First-principles data

C4Te6 [P21/c, no. 14] | evGW0@r2SCAN | theoretical smallest direct gap: 1.142 eV
La3OY [Pm-3m, no. 221] | PBEsol | maximum phonon frequency at Γ (simulation cell): 291.5 cm-1 | ΔE_mix vs. Pm-3m La4O and Pm-3m Y4O: -18.11 meV per atom | Voigt-Reuss-Hill Poisson ratio ν_VRH: 0.259 | longitudinal sound velocity vl (polycrystalline): 3.929 km s⁻¹ | transverse wave speed cT in a polycrystalline solid: 2.240 km s⁻¹ | Debye temperature ΘD from the average sound velocity: 248.8 K
AlBGa4N6 [R3, no. 146], +2% [0001] uniaxial strain | r2SCAN | lattice parameter a: 5.295 Å | lattice parameter c: 15.26 Å | D_calc: 5.387 g/cm^3 | average nearest-neighbor distance: 1.788 Å | min. B–1NN distance: 1.642 Å | maximum distance from B to its first-shell neighbors: 1.708 Å
Cu3Li [Pm-3m, no. 221] | LDA | lowest ω_opt(Γ) (< 0 if imaginary): 182.7 cm-1